{"formula": "monoclinic HfO2", "sg": "P21/c", "case": "interstitial Hf, charge +3, spin 1/2, about C1 symmetry, nucleus: Hf with 7 O at 2.06 to 2.19 Å, 3.28 Å from the atom with the most spin", "xc": "r2SCAN on HSE06 geometries", "remark": "hardly checked against measurements for such a metal; the orbital term is left out, and may be large; the isotropic part lacks core polarization", "isotropic ¹⁷⁷Hf hyperfine coupling a [MHz]": 5.93, "axial ¹⁷⁷Hf hyperfine coupling b (A∥ = a + 2b) [MHz]": 0.21}
{"formula": "HfZrO4", "sg": "Pc", "case": "vacancy of O, polar orthorhombic phase, Hf and Zr in alternate (001) planes, charge -1, spin 1/2, on the O site with 2 Hf and 2 Zr at a mean 2.19 Å, about C1 symmetry, nucleus: Hf with 7 O at 2.04 to 2.23 Å, 3.93 Å from the atom with the most spin", "xc": "HSE06", "remark": "hardly checked against measurements for such a metal; the isotropic part lacks core polarization", "isotropic ¹⁷⁷Hf hyperfine coupling a [MHz]": 7.77, "axial ¹⁷⁷Hf hyperfine coupling b (A∥ = a + 2b) [MHz]": 0.36}